Calculated properties

Formula, Symmetry, Functional, Permittivity at 633 nm (ε1), Permittivity at 633 nm (ε2)
La₆Si₂BiTe₃, "C2/m, no. 12", r²SCAN+rVV10, 7.6, 7.3
CaPd₂SiAs, "I4mm, no. 107", r2SCAN, -1.6, 14